Calculated properties

Task: estimate the r2SCAN+rVV10 result for a Re(0001) [P6₃/mmc]/PtCoO₂(0001) [R3̄m] stack.
Answer: interface separation energy 7.64 J/m², d_min (film–substrate) 2.70 Å and contact potential Vc -0.338 eV

Task: estimate the r2SCAN+rVV10 result for C2/m CuAl(001) on C2/m Ni3Sn4(001).
Answer: interface separation energy 2.97 J/m², d_min (film–substrate) 2.47 Å and contact potential Vc 0.0752 eV

Task: estimate the r2SCAN+rVV10 result for a MgO(100) [Fm3̄m]/SrHfO₃(101) [Pnma] stack, lattice match 2.
Answer: interface separation energy 2.00 J/m², d_min (film–substrate) 2.10 Å and interface dipole Δ -0.430 eV

Q: What does r2SCAN+rVV10 give for a BaZrO₃(110) [Pm3̄m]/InAs(110) [F4̄3m] stack?
A: The interface separation energy is 1.16 J/m², the d_min (film–substrate) is 2.18 Å and the interface dipole Δ is -1.34 eV.

Q: What does r2SCAN+rVV10 give for a NaCl(100) [Fm3̄m]/IrP₃(100) [Im3̄] stack?
A: The interface separation energy is 0.244 J/m², the d_min (film–substrate) is 3.05 Å and the interface dipole Δ is -0.131 eV.

Task: estimate the r2SCAN+rVV10 result for Fm-3m PbSe(100) on I4/mcm RbN3(001).
Answer: interface separation energy 0.350 J/m², d_min (film–substrate) 2.86 Å and interface dipole Δ 0.275 eV

Q: What does r2SCAN+rVV10 give for a Fe(110) [Im3̄m]/BN(110) [F4̄3m] stack (remark: this method failed a lab check: work of separation)?
A: The interface separation energy is 2.59 J/m².

Task: estimate the r2SCAN+rVV10 result for Fm-3m Ir(100) on I4mm BaSrTi2O6(110) [perovskite (100)] (remark: this method failed a lab check: work of separation).
Answer: interface separation energy 2.96 J/m²

Task: estimate the r2SCAN+rVV10 result for a Si(100) [Fd3̄m]/ZnO(112̄0) [P6₃mc] stack.
Answer: interface separation energy 1.94 J/m², d_min (film–substrate) 1.71 Å and interface dipole Δ 0.491 eV

Task: estimate the r2SCAN+rVV10 result for Fm-3m Pt(111) on Pnma Pt3Ge2(001).
Answer: interface separation energy 2.92 J/m², d_min (film–substrate) 2.35 Å and contact potential Vc 0.946 eV

Q: What does r2SCAN+rVV10 give for an Ag₂BaSnSe₄(010) [I222]/CaMg₂Sb₂(101̄1) [P3̄m1] stack?
A: The interface separation energy is 0.371 J/m², the d_min (film–substrate) is 2.61 Å and the interface dipole Δ is 0.240 eV.

Task: estimate the r2SCAN+rVV10 result for R-3m Bi3Se4(0001) on R-3m CdCl2(0001) (remark: this method failed a lab check: work of separation).
Answer: interface separation energy 0.174 J/m²